formula & space group & functional & result \\
\hline
Mg$_3$Zn$_3$S$_4$Se$_2$ & P4mm, #99 & GGA-PBEsol & ΔH$_f$ -0.92 eV/atom \\
LiMgAgTe$_2$ & I$\bar{4}$m2, #119 & HSE & electron effective mass m* 0.16 mₑ \\